DFT results

Q: What does DFT-r2SCAN give for Cr at the coincidence interface of Cu(111) with cubic (3C) SiC(111) terminated by Si (area per solute 0.72 nm², supercell with 13:9 surface cells, rotation angle 13.9°, in-plane strains in SiC of -1.4% and -1.4%) (remark: not checked against measurements; an idealized interface, with no sites tried inside the SiC; the conductor would break within itself first)?
A: The free-surface segregation energy of a solute from a substitutional site in bulk Cu to the Cu fracture surface (negative if bound) is -0.10 eV.

Task: estimate the DFT-r2SCAN result for Ar-doped Σ3 (111)[11̄0] symmetric tilt grain boundary of fcc Cu (one segregated atom for every 0.66 nm² of boundary) (remark: not checked against measurements).
Answer: E_seg^FS (substitutional site in bulk Cu → as-cleaved surface site, negative = bound) -5.17 eV